Computed values

At the r2SCAN with half a core hole level, an O atom (neighbours Zn at 1.97 Å (which has 4 O), Zn at 1.98 Å (4 O), In at 2.09 Å (5 O), Zn at 2.27 Å (4 O); 2.37 Å from the defect) at an O vacancy (charge 0; the missing O was bonded to 1 In and 3 Zn; nearest metals Zn at 1.7 Å, Zn at 1.9 Å, In at 2.0 Å, Zn at 2.5 Å and Ga at 3.5 Å) in amorphous InGaZnO<sub>4</sub> (1 eV broadening, energies calibrated against the measured ZnO peak) (remark: such values missed their lab check; a learned potential made the glass; it may ionize in a larger cell) shows a rising-edge energy at 0.25 Mb in the O K-edge absorption spectrum of 531.38 eV, a centre of gravity of the oxygen K-edge X-ray absorption spectrum over 528–548 eV of 538.32 eV, a location of the 1st of 5 maxima in the O K-edge absorption cross-section of 533.4 eV, an O K-edge photoabsorption peak location (no. 2 of 5) of 534.7 eV, an energy of the 3rd of 5 peaks in the O K-edge XAS spectrum of 536.6 eV and an O K-edge XAS peak position (4th of 5 peaks) of 538.5 eV.